First-principles data

r2SCAN + SOC run on L12 ZrRh3 [Pm-3m] (remark: not checked against measurements) finished: SF, summed over both spins = 41.1 Å⁻², Fermi velocity averaged over the Fermi surface = 5.60 ×10⁵ m/s, electronic density of states at the Fermi energy, N(EF) = 0.814 states/(eV atom)
DFT-r2SCAN run on C14 Ru2Sc (remark: not checked against measurements) finished: SF, summed over both spins = 30.2 Å⁻², Fermi velocity averaged over the Fermi surface = 3.47 ×10⁵ m/s, electronic density of states at the Fermi energy, N(EF) = 1.03 states/(eV atom)
DFT-PBEsol run on monoclinic Mo3Al8 [C2/m, no. 12] (remark: not checked against measurements; it has a gap in HSE06, so may be no metal) finished: SF, summed over both spins = 0.819 Å⁻², Fermi velocity averaged over the Fermi surface = 2.28 ×10⁵ m/s, electronic density of states at the Fermi energy, N(EF) = 0.0412 states/(eV atom)
r2SCAN (VASP) run on CaF2-type cobalt disilicide (remark: not checked against measurements) finished: SF, summed over both spins = 32.7 Å⁻², Fermi velocity averaged over the Fermi surface = 8.18 ×10⁵ m/s, electronic density of states at the Fermi energy, N(EF) = 0.321 states/(eV atom)